| formula | symmetry | method | result |
|---|---|---|---|
| Cu$_{5}$Sn$_{4}$Sb$_{2}$ | P$\bar{3}$m1, no. 164 | r²SCAN | density 7.91 g/cm^3; E$_{hull}$ (compound itself excluded from the hull) 53 meV atom⁻¹; energy of cohesion 3.37 eV/atom; density of states at the Fermi energy 0.39 per eV per atom |
| LiW3Si6 | P4/nmm | r2SCAN+rVV10 | shear modulus 112 GPa; tensile modulus 268 GPa |